DFT results

Compound  Space group  System  Functional  Remark  Result
MgO  Fm-3m  Ge_Mg, net spin 1 μB at charge +1 and 0 μB at charge 0  DFT (r2SCAN)  one charge is never the lowest (negative U); such barriers missed their lab check, and real ones can be far lower  nonradiative electron capture barrier in the Marcus approximation, charge state +1 before capture 0.27 eV; classical hole capture barrier at charge 0 from the configuration coordinate diagram 0.49 eV; non-radiative hole-capture barrier by Marcus theory, starting from charge state 0 0.34 eV
β-Si3N4  -  Tc_Si, net spin 0 μB at charge -1 and 1 μB at charge -2  HISS  the carrier changes its orbital on the way; such barriers missed their lab check, and real ones can be far lower  nonradiative electron capture barrier in the Marcus approximation, charge state -1 before capture 0.07 eV
ordered Hf0.5Zr0.5O2  Pc  H_i–Mg_Hf complex, net spin 1 μB at charge -2 and 0 μB at charge -3  DD-r2SCAN  one charge is never the lowest (negative U); a lower electronic state was found; the pair isn't bound at some charges; one vibration describes it poorly; the carrier changes its orbital on the way; such barriers missed their lab check, and real ones can be far lower  nonradiative electron capture barrier in the Marcus approximation, charge state -2 before capture 0.00 eV
sapphire (Al2O3)  -  As_Al, net spin 0 μB at charge 0 and 1 μB at charge -1  DFT (r2SCAN)  other motions may carry the capture; such barriers missed their lab check, and real ones can be far lower  non-radiative hole-capture barrier by Marcus theory, starting from charge state -1 1.08 eV
anatase (TiO2)  -  Mn_Ti, net spin 2 μB at charge +1 and 3 μB at charge 0  hybrid DFT (HSE06)  the same atoms are lower as another defect; the spin is unsure; may be a broken-symmetry spin state; from an extrapolated curve; such barriers missed their lab check, and real ones can be far lower  nonradiative electron capture barrier in the Marcus approximation, charge state +1 before capture 0.57 eV
wurtzite GaN  P6_3mc  N_i–In_Ga complex, net spin 2 μB at charge +1 and 1 μB at charge 0, in a metastable form at charge 0  DD-r2SCAN  the pair isn't bound at some charges; other motions may carry the capture; such barriers missed their lab check, and real ones can be far lower  nonradiative electron capture barrier in the Marcus approximation, charge state +1 before capture 0.03 eV
3C-SiC  -  Zn_Si, net spin 3 μB at charge +1 and 2 μB at charge 0  DD-r2SCAN  such barriers missed their lab check, and real ones can be far lower  nonradiative electron capture barrier in the Marcus approximation, charge state +1 before capture 2.45 eV; non-radiative hole-capture barrier by Marcus theory, starting from charge state 0 0.02 eV
monoclinic ZrO2  -  Sr_Zr, net spin 1 μB at charge +1 and 0 μB at charge 0  hybrid DFT (HSE06)  the same atoms are lower as another defect; from an extrapolated curve; such barriers missed their lab check, and real ones can be far lower  nonradiative electron capture barrier in the Marcus approximation, charge state +1 before capture 1.77 eV
c-In2O3  -  Va_O–Hf_In complex, on the In site with 6 O neighbours at a mean 2.19 Å, net spin 1 μB at charge +2 and 0 μB at charge +1  DD-r2SCAN  the pair isn't bound at some charges; the host also self-traps holes; from an extrapolated curve; such barriers missed their lab check, and real ones can be far lower  non-radiative hole-capture barrier by Marcus theory, starting from charge state +1 1.69 eV
hexagonal La2O3  -  Sb_La, net spin 1 μB at charge -1 and 0 μB at charge -2, in a metastable form at charge -2  hybrid DFT (HSE06)  one charge is never the lowest (negative U); the host also self-traps holes; such barriers missed their lab check, and real ones can be far lower  non-radiative hole-capture barrier by Marcus theory, starting from charge state -2 1.23 eV
InGaZnO4  P2/m  Zn_Ga–Ga_Zn complex, with its cations ordered, net spin 1 μB at charge +1 and 0 μB at charge 0, in a metastable form at charge +1  DD-r2SCAN  from an extrapolated curve; such barriers missed their lab check, and real ones can be far lower  nonradiative electron capture barrier in the Marcus approximation, charge state +1 before capture 1.11 eV; classical hole capture barrier at charge 0 from the configuration coordinate diagram 0.01 eV; non-radiative hole-capture barrier by Marcus theory, starting from charge state 0 0.02 eV
ZB GaAs  -  Fe_i, net spin 4 μB at charge +2 and 3 μB at charge +1, in a metastable form at charge +1  HISS  such barriers missed their lab check, and real ones can be far lower  nonradiative electron capture barrier in the Marcus approximation, charge state +2 before capture 2.07 eV; non-radiative hole-capture barrier by Marcus theory, starting from charge state +1 0.11 eV
alpha-quartz SiO2  -  Va_Si–Zr_Si complex, net spin 0 μB at charge -2 and 1 μB at charge -3, in a metastable form at charge -2  hybrid DFT (HSE06)  it has rearranged away from the named sites; the same atoms are lower as another defect; a lower electronic state was found; one charge is never the lowest (negative U); an unsure charge correction; other motions may carry the capture; one vibration describes it poorly; such barriers missed their lab check, and real ones can be far lower  non-radiative hole-capture barrier by Marcus theory, starting from charge state -3 0.12 eV
diamond cubic Si  -  C_i–Sn_Si complex, net spin 1 μB at charge +1 and 0 μB at charge 0  DD-r2SCAN  such barriers missed their lab check, and real ones can be far lower  nonradiative electron capture barrier in the Marcus approximation, charge state +1 before capture 1.27 eV; non-radiative hole-capture barrier by Marcus theory, starting from charge state 0 0.12 eV
monoclinic HfO2  -  Va_O–Ca_Hf complex, on the O site with 3 Hf neighbours at a mean 2.08 Å, net spin 0 μB at charge 0 and 1 μB at charge -1, in a metastable form at charge -1  HISS  such barriers missed their lab check, and real ones can be far lower  nonradiative electron capture barrier in the Marcus approximation, charge state 0 before capture 0.00 eV
cubic Y2O3  Ia-3  Ti on Y's site, on the Y site with 6 O neighbours at a mean 2.28 Å, net spin 1 μB at charge +2 and 0 μB at charge +1, in a metastable form at charge +1  HISS  the host also self-traps holes; from an extrapolated curve; such barriers missed their lab check, and real ones can be far lower  non-radiative hole-capture barrier by Marcus theory, starting from charge state +1 0.08 eV